CaYPt4Sn2 [P-6m2], (11-20) surface, 4.5 Å film / HISS (remark: doubtful: it includes the strain energy of another functional's geometry) / surface formation energy: 1.21 J m⁻²
(010) RbK2Cl3 surface [Immm], film thickness 6.4 Å / DFT-LDA (remark: doubtful: it includes the strain energy of another functional's geometry) / surface formation energy: 0.18 J m⁻²
(100) VAlO3 surface [P21/m], film thickness 9.8 Å / r2SCAN+D3(BJ)-ATM (remark: not the ground state; doubtful: it includes the strain energy of another functional's geometry) / surface formation energy: 1.72 J m⁻²
SrAuP [Cmc21], (010) surface, 11.5 Å film / HSE12s (remark: doubtful: it includes the strain energy of another functional's geometry) / surface formation energy: 0.75 J m⁻²